## the gas-phase ligand exchange SiHCl3 + SiF4 → SiHCl2F + SiClF3
CCSD(T)//ωB97X-D3(BJ) results
remark: not checked against measurements
enthalpy of reaction at 298 K: 7.3 kJ mol⁻¹

## metathesis reaction ScH2Br + AlH3 → ScH3 + AlH2Br in the gas phase
PBE0-D3(BJ)//ωB97X-D3(BJ) results
remark: not checked against measurements
enthalpy of reaction at 298 K: 70.8 kJ mol⁻¹

## protonolysis reaction AlH(CH3)F(g) + HF(g) → AlHF2(g) + CH4(g)
PW6B95-D3(BJ)//ωB97X-D3(BJ) results
enthalpy of reaction at 298 K: -183.8 kJ mol⁻¹

## the gas-phase ligand exchange Ga(C2H5)3 + SiCl(CH3)3 → Ga(C2H5)2Cl + Si(CH2CH3)(CH3)3
CCSD(T)//ωB97X-D3(BJ) results
remark: not checked against measurements
enthalpy of reaction at 298 K: -40.9 kJ mol⁻¹

## the gas-phase ligand exchange GaH(C2H5)2 + SiH4 → GaH2(C2H5) + SiH3CH2CH3
PW6B95-D3(BJ)//ωB97X-D3(BJ) results
remark: not checked against measurements
enthalpy of reaction at 298 K: -11.5 kJ mol⁻¹

## the gas-phase oxidative addition Rh(Me-amd)(CO)2 + H2S → RhH(Me-amd)(SH)(CO)2, Me-amd: N,N'-dimethylacetamidinate
r²SCAN-D4//ωB97X-D3(BJ) results
remark: the same calculation in ωB97M-V missed its lab check on transition metals' reaction enthalpies; a species has a lower, rearranged form
enthalpy of reaction at 298 K: -3.8 kJ mol⁻¹

## the gas-phase ligand exchange SiH3N(CH3)2 + Si(CH3)3(N(CH3)2) → SiH2(N(CH3)2)2 + SiH(CH3)3
r²SCAN-D4//ωB97X-D3(BJ) results
remark: not checked against measurements
enthalpy of reaction at 298 K: -14.3 kJ mol⁻¹

## GaF3 + Al(N(CH3)2)3 → Ga(N(CH3)2)F2 + Al(N(CH3)2)2F (ligand exchange, gas phase)
PW6B95-D3(BJ)//ωB97X-D3(BJ) results
remark: not checked against measurements
enthalpy of reaction at 298 K: -81.8 kJ mol⁻¹

## protonolysis reaction Pt(CH2CHCH2)2(g) + HBr(g) → Pt(CH2CHCH2)Br(g) + CH3CHCH2(g)
ωB97M-V//ωB97X-D3(BJ) results
remark: this method missed its lab check on transition metals' reaction enthalpies
enthalpy of reaction at 298 K: -37.7 kJ mol⁻¹
Gibbs free energy of reaction at 100 °C and 1 bar: -57.3 kJ mol⁻¹
Gibbs free energy of reaction at 200 °C and 1 bar: -61.8 kJ mol⁻¹
Gibbs free energy of reaction at 300 °C and 1 bar: -66.0 kJ mol⁻¹
Gibbs free energy of reaction at 400 °C and 1 bar: -70.0 kJ mol⁻¹

## metathesis reaction Ti(CH3)Cl3 + Al(C2H5)3 → Ti(C2H5)Cl3 + Al(C2H5)2(CH3) in the gas phase
ωB97M-V//ωB97X-D3(BJ) results
remark: not checked against measurements
enthalpy of reaction at 298 K: -13.9 kJ mol⁻¹
Gibbs free energy of reaction at 100 °C and 1 bar: -21.3 kJ mol⁻¹
Gibbs free energy of reaction at 200 °C and 1 bar: -23.0 kJ mol⁻¹
Gibbs free energy of reaction at 300 °C and 1 bar: -24.7 kJ mol⁻¹
Gibbs free energy of reaction at 400 °C and 1 bar: -26.3 kJ mol⁻¹

## metathesis reaction MoH2(O)Cl2 + SiH4 → MoH3(O)Cl + SiH3Cl in the gas phase
ωB97M-V//ωB97X-D3(BJ) results
remark: not checked against measurements
enthalpy of reaction at 298 K: -4.4 kJ mol⁻¹
Gibbs free energy of reaction at 100 °C and 1 bar: -10.2 kJ mol⁻¹
Gibbs free energy of reaction at 200 °C and 1 bar: -11.9 kJ mol⁻¹
Gibbs free energy of reaction at 300 °C and 1 bar: -13.5 kJ mol⁻¹
Gibbs free energy of reaction at 400 °C and 1 bar: -15.2 kJ mol⁻¹

## reaction Nb(CH3)3Cl2(g) + Si2H6(g) → Nb(SiH3)(CH3)2Cl2(g) + SiH3CH3(g)
ωB97M-V//ωB97X-D3(BJ) results
remark: not checked against measurements
enthalpy of reaction at 298 K: -21.0 kJ mol⁻¹
Gibbs free energy of reaction at 100 °C and 1 bar: -18.2 kJ mol⁻¹
Gibbs free energy of reaction at 200 °C and 1 bar: -18.1 kJ mol⁻¹
Gibbs free energy of reaction at 300 °C and 1 bar: -18.0 kJ mol⁻¹
Gibbs free energy of reaction at 400 °C and 1 bar: -18.0 kJ mol⁻¹